Computed values

the gas-phase reaction HfCl3(O2CH) → HfHCl3 + CO2 was studied in ωB97M(2)//PBE0-D3(BJ) (remark: not checked against measurements; the saddle lies below the separated products), where its enthalpy of activation at 298 K (one step) equals 176.9 kJ/mol. Within CCSD(T)//PBE0-D3(BJ), the gas-phase reaction GeH3(NHtBu) → GeH3(NH2) + Me2C=CH2 (remark: not checked against measurements) is found to have an enthalpy of activation at 298 K (one step) of 283.2 kJ/mol. the gas-phase reaction Se(OtBu)2 + H2O → Se(OH)(OtBu) + tBuOH was studied in r2SCAN-D4//PBE0-D3(BJ) (remark: not checked against measurements; the barrier from the reactants' complex may be much higher), where its HTS − ΣH(separated reactants) at 298 K, one step equals 112.4 kJ/mol. Within r2SCAN+rVV10//PBE0-D3(BJ), the gas-phase reaction Al(CH3CH(CH2)CH3)2(N(CH3)2) → AlH(CH3CH(CH2)CH3)(N(CH3)2) + CH3C(CH2)CH3 (remark: the same calculation in ωB97M-V missed its lab check on main-group barriers) is found to have an activation enthalpy at 298 K (one step) of 114.6 kJ/mol. the gas-phase reaction PbEt4 → PbHEt3 + C2H4 was studied in ωB97M-V (remark: not checked against measurements), where its enthalpy of activation at 298 K (one step) equals 290.1 kJ/mol, its ΔG^‡ for one step at 298 K, 1 bar equals 299 kJ/mol, its ΔG^‡ for one step at 500 K, 1 bar equals 302 kJ/mol, its ΔG^‡ for one step at 700 K, 1 bar equals 304 kJ/mol and its ΔS^‡ for one step at 298 K, 1 bar equals -30 J/(mol K). the gas-phase reaction Ge2H6 + HF → GeH2(GeH3)F + H2 was studied in ωB97M(2)//PBE0-D3(BJ) (remark: not checked against measurements; the barrier from the reactants' complex may be much higher), where its HTS − ΣH(separated reactants) at 298 K, one step equals 161.3 kJ/mol. Within ωB97M-V//ωB97X-D3(BJ), the formation of AlF2 and SiCl3F from AlF3 and SiCl3 via gas-phase abstraction (remark: this method missed its lab check on activation energies; a lower saddle may exist) is found to have an activation enthalpy at 298 K relative to the separated reactants on the doublet surface of 21.1 kJ/mol. Within ωB97M(2)//PBE0-D3(BJ), the gas-phase reaction ZnMe(OEt) → ZnMe(OH) + C2H4 (remark: not checked against measurements) is found to have an enthalpy of activation at 298 K (one step) of 253.3 kJ/mol. the gas-phase reaction Pt(CH3)3Cp → Pt(CH3)Cp + C2H6 was studied in ωB97M(2)//PBE0-D3(BJ) (remark: the same calculation in ωB97M-V missed its lab check on main-group barriers), where its activation enthalpy at 298 K (one step) equals 196.7 kJ/mol. Within ωB97M(2)//PBE0-D3(BJ), the gas-phase reaction AlH(CH3)Cl → Al(CH2)Cl + H2 (remark: the same calculation in ωB97M-V missed its lab check on main-group barriers) is found to have an activation enthalpy at 298 K (one step) of 316.2 kJ/mol. the gas-phase protolysis Cu(acac)2 + HI → Cu(acac)I + Hacac (Hacac: acetylacetone (enol), acac: acetylacetonate) was studied in PW6B95-D3(BJ)//ωB97X-D3(BJ) (remark: the same calculation in ωB97M-V missed its lab check on activation energies), where its activation enthalpy at 298 K relative to the separated reactants on the doublet surface equals -2.6 kJ/mol. the bimolecular gas-phase exchange ZrCl4 + SiH2I2 → ZrCl3I + SiH2ClI was studied in ωB97M-V//ωB97X-D3(BJ) (remark: not checked against measurements), where its activation enthalpy at 298 K relative to the separated reactants on the singlet surface equals 79.1 kJ/mol.